First-principles data

Compound  Symmetry  Functional  Magnetization M [Bohr magnetons per atom]
orthorhombic HfTi2O  Cmmm  r²SCAN  0.0
Mn5B3  I4/mcm  r²SCAN  1.1
trigonal HfTaN  P3m1  GGA-PBEsol  0.0
orthorhombic CuMgInTe3  C2221  r2SCAN+rVV10  0.0